Simulation summary

reaction Ti(N(CH3)2)3(Cp)* → Ti(N(CH3)2)2(Cp)* + N(CH3)2* on Si-terminated C54-TiSi2(111) precovered with 8.8 Si per nm², 1.82 nm² cell; rev-vdW-DF2 (remark: the surface itself rearranges; the search may have missed a lower arrangement of the layer); Ti-N bond length in the transition state (breaking bond): 3.06 Å; rigid-slab imaginary frequency at the first-order saddle point, given as a positive number: 31 1/cm; net Bader charge on the adsorbate in the activated complex: -0.19 e; ZPE(TS) − ZPE(reactant state): -0.03 eV
reaction Ti(CH3NCH2)(N(CH3)2)* → Ti(N(CH3)2)* + CH3NCH2* on Al-terminated Al3Ti(110) precovered with 8.6 C per nm², 1.4 nm² cell; rev-vdW-DF2 (remark: the layer has a lower arrangement that the search missed; the barrier may be too high, as the path starts above the reactants' lowest state; the surface itself rearranges; may include a further rebuilding of the surface); Ti-N bond length in the transition state (breaking bond): 2.61 Å; rigid-slab imaginary frequency at the first-order saddle point, given as a positive number: 60 1/cm; ZPE(TS) − ZPE(reactant state): -0.06 eV